A Mo atom (in C4H13MoN2; bonded to H and 2 N, and to O of the surface) of the adsorbed product of the step O-Mo(NMe2)3* → O-MoH(NMe2)2* + MeN=CH2 (earlier: Mo(NMe2)4 binds at O-H and loses NMe2 as HNMe2) on α-cristobalite SiO2(101) with 4.9 single silanols per nm² (coverage 0.61 per nm²) was studied in r2SCAN ΔSCF on r2SCAN+rVV10 geometries (remark: its lab check passed, but had no case like this; not fully relaxed in its magnetic state; its calibration, in a metal, may not carry over; the product may have lower forms; less sure for a transition metal in a compound), where its EB(Mo 3d5/2) (adsorbate-free surface E_vac = 0, calibrated to one experimental line) equals 234.99 eV.
Within RPBE ΔSCF on r2SCAN+rVV10 geometries, a surface Mo atom (bonded to 2 O and 10 Mo, and to O of the adsorbate; 1.1 Å below the adsorbate-free surface's top heavy atom) beside reacted W(CO)6 (split into C5O5W (on Mo and O) and CO (on Mo)) on Mo(110), with half a layer of O in threefold hollows (2×1) (coverage 0.89 per nm²) (remark: its lab check passed, but had no case like this; other products may be lower) is found to have a Mo 3d5/2 binding energy (referenced to the Fermi level, calibrated to one measured line) of 228.24 eV and a Mo 3d5/2 binding energy shift relative to the substrate peak of 0.34 eV.